α-CoNaO2(11-20) slab, film thickness 5.8 Å | LDA+U | ionization energy 4.79 eV
magnesium gallium oxide (Mg3Ga2O6) in R3m, No. 160 | DFT (r2SCAN) | lattice constant a 3.215 Å | lattice constant c 40.66 Å
SbSeCl in P2_1/m, No. 11, two-dimensional structure, N = 2 layers | PBEsol+D3(BJ) | ionization energy 6.01 eV
Ti4WCo3 in P4/mmm | DFT-PBEsol | volume 13.4 Å³/atom